Calculated properties

Crystal & Space group & Theory & Lowest optical-branch frequency at the BZ center (negative for an imaginary mode) [cm^-1] \\
\hline
AlSc$_2$In & Pmmm & HSE12s & 131.9 \\